DFT results

According to r2SCAN + spin-orbit coupling, tetragonal LiSrN (space group P42/mmc) (remark: The undoped crystal's own electrons and holes change the coefficient by 10 μV/K or more up to 10¹⁸ per cm³ at 600 K and up to 10¹⁹ at 900 K, and the second set's often at heavier doping and lower temperature too. Those values, of which some even have their sign reversed, hang on the gap, and on giving electrons and holes the same relaxation time. r2SCAN usually makes a gap too narrow. HSE06 gives these bands a gap of 1.14 eV) has a undoped conductivity over relaxation time (a, 600 K) of 0.0099 ×10¹⁸ per Ω m s, a undoped conductivity over relaxation time (a, 900 K) of 0.14 ×10¹⁸ per Ω m s, a undoped conductivity over relaxation time (c, 600 K) of 0.017 ×10¹⁸ per Ω m s and a undoped conductivity over relaxation time (c, 900 K) of 0.23 ×10¹⁸ per Ω m s.
At the r2SCAN + spin-orbit coupling level, orthorhombic K2CuP (space group Cmcm) (remark: The undoped crystal's own electrons and holes change the coefficient by 10 μV/K or more up to 10¹⁸ per cm³ at 900 K, and the second set's often at heavier doping and lower temperature too. Those values hang on the gap, and on giving electrons and holes the same relaxation time. r2SCAN usually makes a gap too narrow. HSE06 gives these bands a gap of 1.88 eV) shows a undoped conductivity over relaxation time (900 K) of 0.0034 ×10¹⁸ per Ω m s.
According to r2SCAN + spin-orbit coupling, NiSiTe (space group Pca21) (remark: The undoped crystal's own electrons and holes change the coefficient by 10 μV/K or more up to 10²¹ per cm³ at 300 K, up to 10²¹ at 600 K and up to 10²¹ at 900 K, and the second set's often at heavier doping and lower temperature too. Those values hang on the overlap, and on giving electrons and holes the same relaxation time. r2SCAN can close a real gap. HSE06 gives these bands no gap) has a undoped conductivity over relaxation time (c, 300 K) of 38 ×10¹⁸ per Ω m s, a undoped conductivity over relaxation time (c, 600 K) of 44 ×10¹⁸ per Ω m s and a undoped conductivity over relaxation time (c, 900 K) of 52 ×10¹⁸ per Ω m s.
According to r2SCAN + spin-orbit coupling, monoclinic CuSe2Cl (space group P21/c) (remark: The undoped crystal's own electrons and holes change the coefficient by 10 μV/K or more up to 10¹⁸ per cm³ at 600 K and up to 10¹⁹ at 900 K, and the second set's often at heavier doping and lower temperature too. Those values, of which some even have their sign reversed, hang on the gap, and on giving electrons and holes the same relaxation time. r2SCAN usually makes a gap too narrow. HSE06 gives these bands a gap of 1.52 eV) has a undoped conductivity over relaxation time (600 K) of 0.0088 ×10¹⁸ per Ω m s and a undoped conductivity over relaxation time (900 K) of 0.14 ×10¹⁸ per Ω m s.
According to r2SCAN + spin-orbit coupling, hexagonal ordered Ba0.5Ca0.5As (space group P-62m) (remark: The undoped crystal's own electrons and holes change the coefficient by 10 μV/K or more up to 10¹⁹ per cm³ at 300 K, up to 10²⁰ at 600 K and up to 10²⁰ at 900 K, and the second set's often at heavier doping and lower temperature too. Those values, of which some even have their sign reversed, hang on the gap, and on giving electrons and holes the same relaxation time. r2SCAN usually makes a gap too narrow. HSE06 gives these bands a gap of 0.46 eV) has a undoped conductivity over relaxation time (300 K) of 0.11 ×10¹⁸ per Ω m s, a undoped conductivity over relaxation time (600 K) of 1.6 ×10¹⁸ per Ω m s and a undoped conductivity over relaxation time (900 K) of 5.1 ×10¹⁸ per Ω m s.
According to HSE06 + spin-orbit coupling, monoclinic LiSbS2 (space group C2/c) has a undoped conductivity over relaxation time (600 K) of 0.00095 ×10¹⁸ per Ω m s and a undoped conductivity over relaxation time (900 K) of 0.033 ×10¹⁸ per Ω m s.
At the r2SCAN + spin-orbit coupling level, LaCuMgSe3 (space group P21/m) (remark: The undoped crystal's own electrons and holes change the coefficient by 10 μV/K or more up to 10¹⁸ per cm³ at 900 K, and the second set's often at heavier doping and lower temperature too. Those values hang on the gap, and on giving electrons and holes the same relaxation time. r2SCAN usually makes a gap too narrow. HSE06 gives these bands a gap of 1.49 eV) shows a undoped conductivity over relaxation time (600 K) of 0.00044 ×10¹⁸ per Ω m s and a undoped conductivity over relaxation time (900 K) of 0.018 ×10¹⁸ per Ω m s.
At the HSE06 + spin-orbit coupling level, monoclinic MgHg2Te3 (space group Cc) shows a undoped conductivity over relaxation time (600 K) of 0.0018 ×10¹⁸ per Ω m s and a undoped conductivity over relaxation time (900 K) of 0.039 ×10¹⁸ per Ω m s.
At the HSE06 + spin-orbit coupling level, rhombohedral silver orthotellurate (space group R-3) shows a undoped conductivity over relaxation time (a, 900 K) of 0.0096 ×10¹⁸ per Ω m s and a undoped conductivity over relaxation time (c, 900 K) of 0.0069 ×10¹⁸ per Ω m s.
According to r2SCAN + spin-orbit coupling, tetragonal rhenium nitride tetrachloride (space group I4) (remark: The undoped crystal's own electrons and holes change the coefficient by 10 μV/K or more up to 10¹⁹ per cm³ at 900 K, and the second set's often at heavier doping and lower temperature too. Those values hang on the gap, and on giving electrons and holes the same relaxation time. r2SCAN usually makes a gap too narrow. HSE06 gives these bands a gap of 1.87 eV) has a undoped conductivity over relaxation time (a, 600 K) of 0.00024 ×10¹⁸ per Ω m s, a undoped conductivity over relaxation time (a, 900 K) of 0.015 ×10¹⁸ per Ω m s, a undoped conductivity over relaxation time (c, 600 K) of 7.9e-05 ×10¹⁸ per Ω m s and a undoped conductivity over relaxation time (c, 900 K) of 0.0055 ×10¹⁸ per Ω m s.
At the r2SCAN + spin-orbit coupling level, monoclinic SrP3 (space group C2/m) (remark: The undoped crystal's own electrons and holes change the coefficient by 10 μV/K or more up to 10¹⁹ per cm³ at 300 K, up to 10²⁰ at 600 K and up to 10²⁰ at 900 K, and the second set's often at heavier doping and lower temperature too. Those values hang on the gap, and on giving electrons and holes the same relaxation time. r2SCAN can close a real gap. HSE06 gives these bands a gap of 0.31 eV) shows a undoped conductivity over relaxation time (best conducting, 300 K) of 2.0 ×10¹⁸ per Ω m s, a undoped conductivity over relaxation time (best conducting, 600 K) of 4.1 ×10¹⁸ per Ω m s, a undoped conductivity over relaxation time (best conducting, 900 K) of 7.4 ×10¹⁸ per Ω m s, a undoped conductivity over relaxation time (second, 300 K) of 0.52 ×10¹⁸ per Ω m s, a undoped conductivity over relaxation time (second, 600 K) of 1.7 ×10¹⁸ per Ω m s and a undoped conductivity over relaxation time (second, 900 K) of 3.5 ×10¹⁸ per Ω m s.
At the r2SCAN + spin-orbit coupling level, CsLaZnTe3 (space group Cmcm) shows a undoped conductivity over relaxation time (a, 900 K) of 0.00024 ×10¹⁸ per Ω m s, a undoped conductivity over relaxation time (b, 900 K) of 1.9e-05 ×10¹⁸ per Ω m s and a undoped conductivity over relaxation time (c, 900 K) of 5.9e-05 ×10¹⁸ per Ω m s.
At the r2SCAN + spin-orbit coupling level, YAsSe (space group Pnma) (remark: The undoped crystal's own electrons and holes change the coefficient by 10 μV/K or more up to 10¹⁹ per cm³ at 300 K, up to 10²⁰ at 600 K and up to 10²⁰ at 900 K, and the second set's often at heavier doping and lower temperature too. Those values, of which some even have their sign reversed, hang on the gap, and on giving electrons and holes the same relaxation time. r2SCAN usually makes a gap too narrow. HSE06 gives these bands a gap of 0.10 eV) shows a undoped conductivity over relaxation time (300 K) of 1.6 ×10¹⁸ per Ω m s, a undoped conductivity over relaxation time (600 K) of 7.4 ×10¹⁸ per Ω m s and a undoped conductivity over relaxation time (900 K) of 16 ×10¹⁸ per Ω m s.
At the r2SCAN + spin-orbit coupling level, cementite-type Pd3Si (remark: The undoped crystal's own electrons and holes change the coefficient by 10 μV/K or more up to 10²¹ per cm³ at 300 K, up to 10²¹ at 600 K and up to 10²¹ at 900 K, and the second set's often at heavier doping and lower temperature too. Those values, of which some even have their sign reversed, hang on the overlap, and on giving electrons and holes the same relaxation time) shows a undoped conductivity over relaxation time (a, 300 K) of 120 ×10¹⁸ per Ω m s, a undoped conductivity over relaxation time (a, 600 K) of 120 ×10¹⁸ per Ω m s, a undoped conductivity over relaxation time (a, 900 K) of 130 ×10¹⁸ per Ω m s, a undoped conductivity over relaxation time (b, 300 K) of 180 ×10¹⁸ per Ω m s, a undoped conductivity over relaxation time (b, 600 K) of 180 ×10¹⁸ per Ω m s and a undoped conductivity over relaxation time (b, 900 K) of 190 ×10¹⁸ per Ω m s.
According to r2SCAN + spin-orbit coupling, trigonal ZnGeSe2 (space group P3m1) has a undoped conductivity over relaxation time (600 K) of 4.4e-05 ×10¹⁸ per Ω m s and a undoped conductivity over relaxation time (900 K) of 0.0054 ×10¹⁸ per Ω m s.
According to r2SCAN + spin-orbit coupling, TlI-type stannous sulfide (remark: The undoped crystal's own electrons and holes change the coefficient by 10 μV/K or more up to 10¹⁸ per cm³ at 600 K and up to 10¹⁹ at 900 K, and the second set's often at heavier doping and lower temperature too. Those values hang on the gap, and on giving electrons and holes the same relaxation time. r2SCAN usually makes a gap too narrow. HSE06 gives these bands a gap of 0.55 eV) has a undoped conductivity over relaxation time (300 K) of 0.0040 ×10¹⁸ per Ω m s, a undoped conductivity over relaxation time (600 K) of 0.22 ×10¹⁸ per Ω m s and a undoped conductivity over relaxation time (900 K) of 1.1 ×10¹⁸ per Ω m s.